DFT results

- individual Ir atom on the (100) surface of Fe: RPBE ΔEex (exchange with a surface atom) 0.029 eV
- one adsorbed Mn atom on a (110)-oriented Cu substrate compressed by 1.5% along both in-plane directions: r2SCAN+rVV10 ΔEex (exchange with a surface atom) -0.081 eV